Simulation summary

monoclinic Mo9NiSi6 (C2, #5), neutral Si vacancy (next to 8 Mo and 2 Si), 32-atom cell, from the pure elements
functional: HSE
remark: doubtful: it includes the strain energy of another functional's geometry
formation energy: 2.53 eV

cubic IrPt7 (Fm-3m, #225), neutral Pt vacancy (next to 12 Pt), 32-atom cell, Pt-rich
functional: r²SCAN
remark: doubtful
formation energy: 0.36 eV